Within DFT (PBEsol), a sheet of GaSe (gallium monoselenide) (+0.8% biaxial strain in its plane) is found to have a softest optical mode frequency at q = 0 (negative if unstable) of 53.30 1/cm.